SrBi2HfO6 [R3], at p = 3 GPa | r2SCAN | min. optical phonon freq. at Γ (imag. as negative): 76.30 cm-1
Rh5Cd [P4/mmm] | PBEsol | formation energy from the elements: 0.02 eV atom⁻¹
titanium orthosilicate [I4_1/amd] | PBEsol | average lattice thermal conductivity at 300 K: 9.697 W/(m K) | κ_L (⊥ c, 300 K): 9.930 W/(m K) | lattice thermal conductivity κ_L along c at 300 K: 9.229 W/(m K) | average lattice thermal conductivity of the isotopically pure crystal at 300 K: 9.757 W/(m K)
Ba3SnS4 [Pmm2] | AM05 (remark: without LO-TO splitting) | highest-frequency Γ mode without LO–TO splitting: 249 cm-1
Sn2Pb3Si3 [Cmm2], +1% biaxial strain in the (001) plane | HSE06 | calculated band gap: 0.00 eV
NaBaAs [F-43m] | PBEsol+D3(BJ) | calculated band gap: 0.99 eV
Fe6AlGaSi4 [I4/mmm], uniaxial strain ε = +3% along [001] | HSE06 | min. optical phonon freq. at Γ (imag. as negative): 143.8 cm-1
SrIrAl4Si2 [P4/mmm] | PET-OMAD-S (machine-learned potential) | formation energy from the elements: -0.56 eV atom⁻¹
Ga2Al2As3Sb [Cmm2] | HSE06 | first-shell Sb bond distance (max.): 2.604 Å
Ba3Ca4O7 [Immm] | r2SCAN | calculated direct band gap: 2.737 eV
SrHfN2 [P4/nmm] | r2SCAN (remark: without LO-TO splitting) | highest-frequency Γ mode without LO–TO splitting: 744 cm-1
SrCu2O2 [I4_1/amd] | PBEsol | formation energy from the elements: -1.42 eV atom⁻¹